Calculated properties

Task: estimate the PBEsol+DMFT result for O1-NiO₂.
Answer: largest paramagnetic-state d-shell local moment at long times 0.032 μ_B and largest instantaneous d-electron local moment 1.197 μ_B

Task: estimate the HSE result for the (10-10) surface of GaF3 [R-3c] (5.8 Å film).
Answer: IP 11.52 eV

Q: What does LDA give for W6Si3CN2 [P2]?
A: The density of states N(E) averaged over approximately E_F ± 0.4 eV is 0.410 states/eV per atom.

Task: estimate the GGA-PBEsol result for substitutional W on the Sn site (10-fold site) in Ni₂AuSn₄ [R3̄m, #166] (1 in 16).
Answer: density of states N(E) averaged over approximately E_F ± 0.4 eV 0.403 states/eV per atom